MnSn<sub>4</sub> (I4/mmm), (110) face; r2SCAN+rVV10; surface energy: 0.76 J/m2